DFT results

Task: estimate the r²SCAN result for Pd13In5 (C2/m).
Answer: plasma energy 4.04 eV, rms electron group velocity at E$_{F}$ 6.39 ×10⁵ m/s, ρλ 20.4 ×10⁻¹⁶ Ω m², minimum plasma energy ħω_p 3.50 eV, largest principal value of ω$_{p}$ 4.40 eV and ρ$_{0λ}$ along the best axis 17.2 ×10⁻¹⁶ Ω m²

Q: What does r²SCAN give for In$_{4}$La$_{3}$Rh$_{2}$ (#174)?
A: The plasma energy is 2.72 eV, the rms electron group velocity at E$_{F}$ is 3.61 ×10⁵ m/s, the ρλ is 25.7 ×10⁻¹⁶ Ω m², the minimum plasma energy ħω_p is 2.04 eV, the largest principal value of ω$_{p}$ is 3.73 eV and the ρ$_{0λ}$ along the best axis is 14.0 ×10⁻¹⁶ Ω m².

Task: estimate the r²SCAN result for AgAu$_{10}$Sr (#47).
Answer: plasma energy 5.23 eV, rms electron group velocity at E$_{F}$ 9.27 ×10⁵ m/s, ρλ 17.5 ×10⁻¹⁶ Ω m², minimum plasma energy ħω_p 4.66 eV, largest principal value of ω$_{p}$ 5.91 eV and ρ$_{0λ}$ along the best axis 14.3 ×10⁻¹⁶ Ω m²

Task: estimate the r²SCAN result for InPdY (#62).
Answer: plasma energy 3.51 eV, rms electron group velocity at E$_{F}$ 4.61 ×10⁵ m/s, ρλ 19.9 ×10⁻¹⁶ Ω m², minimum plasma energy ħω_p 2.80 eV, largest principal value of ω$_{p}$ 3.82 eV and ρ$_{0λ}$ along the best axis 16.5 ×10⁻¹⁶ Ω m²

Q: What does r²SCAN give for Pd$_{2}$PtZn$_{8}$ (#12)?
A: The plasma energy is 6.78 eV, the rms electron group velocity at E$_{F}$ is 9.74 ×10⁵ m/s, the ρλ is 10.9 ×10⁻¹⁶ Ω m², the minimum plasma energy ħω_p is 6.00 eV, the largest principal value of ω$_{p}$ is 7.82 eV and the ρ$_{0λ}$ along the best axis is 8.49 ×10⁻¹⁶ Ω m².

Q: What does r²SCAN give for NiPt3 (Pnma)?
A: The plasma energy is 4.61 eV, the rms electron group velocity at E$_{F}$ is 3.54 ×10⁵ m/s, the ρλ is 10.2 ×10⁻¹⁶ Ω m², the minimum plasma energy ħω_p is 3.76 eV, the largest principal value of ω$_{p}$ is 5.21 eV and the ρ$_{0λ}$ along the best axis is 7.99 ×10⁻¹⁶ Ω m².

Q: What does r²SCAN give for GaS$_{4}$Sc$_{5}$ (#87)?
A: The plasma energy is 3.81 eV, the rms electron group velocity at E$_{F}$ is 5.52 ×10⁵ m/s, the ρλ is 19.2 ×10⁻¹⁶ Ω m², the minimum plasma energy ħω_p is 3.57 eV, the largest principal value of ω$_{p}$ is 4.25 eV and the ρ$_{0λ}$ along the best axis is 15.7 ×10⁻¹⁶ Ω m².

Q: What does r²SCAN give for K$_{5}$O$_{6}$W (#12)?
A: The plasma energy is 0.59 eV, the rms electron group velocity at E$_{F}$ is 0.57 ×10⁵ m/s, the ρλ is 87.0 ×10⁻¹⁶ Ω m², the minimum plasma energy ħω_p is 0.31 eV, the largest principal value of ω$_{p}$ is 0.76 eV and the ρ$_{0λ}$ along the best axis is 53.5 ×10⁻¹⁶ Ω m².

Task: estimate the r²SCAN result for Al$_{7}$Cu$_{2}$La$_{3}$ (#166).
Answer: plasma energy 3.48 eV, rms electron group velocity at E$_{F}$ 4.40 ×10⁵ m/s, ρλ 20.5 ×10⁻¹⁶ Ω m², minimum plasma energy ħω_p 3.09 eV, largest principal value of ω$_{p}$ 3.66 eV and ρ$_{0λ}$ along the best axis 18.4 ×10⁻¹⁶ Ω m²

Q: What does r2SCAN+U give for SrCa7Mn8O21 (P1)?
A: The plasma energy is 1.56 eV, the rms electron group velocity at E$_{F}$ is 3.32 ×10⁵ m/s, the ρλ is 72.8 ×10⁻¹⁶ Ω m², the minimum plasma energy ħω_p is 0.94 eV, the largest principal value of ω$_{p}$ is 2.30 eV and the ρ$_{0λ}$ along the best axis is 36.3 ×10⁻¹⁶ Ω m².

Q: What does r²SCAN give for Au$_{12}$GaMg$_{3}$ (#123)?
A: The plasma energy is 6.85 eV, the rms electron group velocity at E$_{F}$ is 9.98 ×10⁵ m/s, the ρλ is 10.9 ×10⁻¹⁶ Ω m², the minimum plasma energy ħω_p is 6.40 eV, the largest principal value of ω$_{p}$ is 7.06 eV and the ρ$_{0λ}$ along the best axis is 10.3 ×10⁻¹⁶ Ω m².

Task: estimate the r²SCAN result for Cu$_{5}$Pd$_{6}$Se (#71).
Answer: plasma energy 3.12 eV, rms electron group velocity at E$_{F}$ 3.96 ×10⁵ m/s, ρλ 21.0 ×10⁻¹⁶ Ω m², minimum plasma energy ħω_p 2.85 eV, largest principal value of ω$_{p}$ 3.52 eV and ρ$_{0λ}$ along the best axis 17.1 ×10⁻¹⁶ Ω m²

Q: What does r²SCAN give for Mn$_{3}$NiV$_{4}$ (#47)?
A: The plasma energy is 4.37 eV, the rms electron group velocity at E$_{F}$ is 3.68 ×10⁵ m/s, the ρλ is 11.0 ×10⁻¹⁶ Ω m², the minimum plasma energy ħω_p is 4.03 eV, the largest principal value of ω$_{p}$ is 4.71 eV and the ρ$_{0λ}$ along the best axis is 9.55 ×10⁻¹⁶ Ω m².

Task: estimate the r2SCAN+rVV10 result for AgMgSe$_{4}$Sn (#74).
Answer: plasma energy 2.29 eV, rms electron group velocity at E$_{F}$ 3.75 ×10⁵ m/s, ρλ 37.7 ×10⁻¹⁶ Ω m², minimum plasma energy ħω_p 1.37 eV, largest principal value of ω$_{p}$ 2.95 eV and ρ$_{0λ}$ along the best axis 23.0 ×10⁻¹⁶ Ω m²

Task: estimate the r²SCAN result for O$_{6}$Ra$_{3}$Tl$_{2}$ (#139).
Answer: plasma energy 0.98 eV, rms electron group velocity at E$_{F}$ 2.89 ×10⁵ m/s, ρλ 176 ×10⁻¹⁶ Ω m², minimum plasma energy ħω_p 0.53 eV, largest principal value of ω$_{p}$ 1.14 eV and ρ$_{0λ}$ along the best axis 128 ×10⁻¹⁶ Ω m²

Q: What does r²SCAN give for Ir$_{6}$Zn$_{5}$Zr (#65)?
A: The plasma energy is 5.53 eV, the rms electron group velocity at E$_{F}$ is 6.62 ×10⁵ m/s, the ρλ is 11.2 ×10⁻¹⁶ Ω m², the minimum plasma energy ħω_p is 5.14 eV, the largest principal value of ω$_{p}$ is 6.03 eV and the ρ$_{0λ}$ along the best axis is 9.82 ×10⁻¹⁶ Ω m².